Calculated properties

MnP-type IrSi(001) surface, film thickness 12.5 Å by MACE-MPA-0 (machine-learned potential) -> E_surf 2.11 J m-2
ordered CdS0.25Se0.25Te0.5(11-20) surface (space group R3m, rhombohedral), film thickness 4.4 Å by PBEsol -> E_surf 0.23 J m-2
hexagonal FeGe(10-10) surface, film thickness 14.3 Å by PBE -> E_surf 1.44 J m-2
FeSb2(010) surface (space group Pnnm, orthorhombic), film thickness 16.3 Å by PBE -> E_surf 0.92 J m-2